DFT results

[DFT-r2SCAN] orthorhombic C3 Mg2 [Pnnm], rhenium substitutional on magnesium (ReMg), Re doping level: 12.5%: unit cell dimension a = 5.201 angstrom, length of lattice vector b = 6.507 angstrom, c-axis length = 3.638 angstrom, average distance from the dopant site to its 5 nearest neighbors = 2.099 angstrom, per-atom volume change ΔV/V_0 = -1.701 %
[DFT-r2SCAN] LaCoAl6 [P4/mmm], Ga substituting for Al (5-fold site), 1 in 24: unit cell dimension a = 4.206 angstrom, c-axis length = 8.337 angstrom, average distance from the dopant site to its 5 nearest neighbors = 2.602 angstrom, per-atom volume change ΔV/V_0 = -0.431 %
[DFT-r2SCAN] cubic Ir1 Mg1 Ru1 Sn1 [F-43m], antimony substitutional on tin (SbSn), Sb doping level: 25%: unit cell dimension a = 6.285 angstrom, average distance from the dopant site to its 8 nearest neighbors = 2.702 angstrom, per-atom volume change ΔV/V_0 = -0.296 %
[DFT-r2SCAN] tetragonal Ge1 Si3 Sr2 Zn4 [P-4m2], aluminum substitutional on silicon (AlSi) (4-fold site), site fraction 1/12: unit cell dimension a = 4.294 angstrom, c-axis length = 10.54 angstrom, average distance from the dopant site to its 4 nearest neighbors = 2.620 angstrom, per-atom volume change ΔV/V_0 = 0.285 %